We ran r²SCAN+rVV10 on GaAuSe2 (space group C2) and found that its computed direct gap Eg,dir with spin-orbit coupling included is 1.40 eV.

We ran r²SCAN+rVV10 on Tl3RbBr8 (space group C2/m) and found that its computed direct gap Eg,dir with spin-orbit coupling included is 2.02 eV.

When Rb3IF8 (space group P63mc) is calculated with r²SCAN, the computed direct gap Eg,dir with spin-orbit coupling included is 3.62 eV.

When Hf2Pd2AlBi (space group I-42d) is calculated with r²SCAN, the computed direct gap Eg,dir with spin-orbit coupling included is 0.46 eV.